DFT results

- Sr2LaNbN4 (Pmn21), neutral Sr_{i} defect, 32-atom cell: hybrid DFT (HSE06) computed maximum bandgap in the neighbourhood of the Fermi energy 1.844 eV, computed energy gap between occupied and unoccupied states 0.149 eV, cell spin magnetic moment 2 μB, largest on-site spin moment 0.042 μB